DFT results

tetragonal Pb3SnTi2O9 in P4mm, #99; DFT (PBE); mass per unit volume: 7.495 g cm⁻³; mean distance to the closest neighbouring atom: 2.038 Å; cell parameter a: 3.866 Å; lattice parameter c: 14.53 Å; average distance from the Sn site to its 5 nearest neighbors: 2.052 Å
monoclinic ordered PtNiSi0.5Ge1.5 in Pm, #6, [001] axis strained uniaxially by +1%; MACE-MPA-0 (machine-learned potential); ΔE vs. the undeformed cell: 0.435 meV atom⁻¹; uniaxial stress (+ tensile, − compressive): 0.924 GPa
wurtzite BN, [0001] axis strained uniaxially by -1.5%; r2SCAN meta-GGA; ε(0): 6.8 [experiment: unstrained BN (phase not stated): static permittivity = 7.1]
CdZn3Te4 in Amm2; DFT (PBE); directionally averaged hole effective mass (harmonic mean): 0.171 mₑ
orthorhombic Ga2AlNP2 in Imm2, #44; DFT (PBEsol); computed smallest direct gap: 0.352 eV
cubic perovskite BaMoO3, (110) biaxial strain, ε = -2%; vdW-DF-C09; ΔE vs. the undeformed cell: 11.82 meV atom⁻¹; half-trace of the in-plane stress tensor (compression negative): -7.510 GPa
orthorhombic Fe5Ni in Cmmm, #65, +2.25% shear, axes [100] and [010]; EAM (force field); ΔE vs. the undeformed cell: 0.375 meV atom⁻¹; shear stress: 0.474 GPa
Na3LiS4 in P-3m1, +2.4% biaxial strain in the (0001) plane, other dimensions held; DFT (PBE) (remark: doubtful); directionally averaged hole effective mass (harmonic mean): 1.202 mₑ